r2SCAN+rVV10 predicts that the reaction SiH2Cl2 → SiH2Cl* + Cl* (dissociative adsorption) on Ge(100)-p(2×2) with tilted dimers and no adsorbates (1.28 nm² cell) has an interatomic distance of the newly created Si-Ge bond in the reaction product of 2.37 angstrom and an interatomic distance of the newly created Cl-Ge bond in the reaction product of 2.22 angstrom.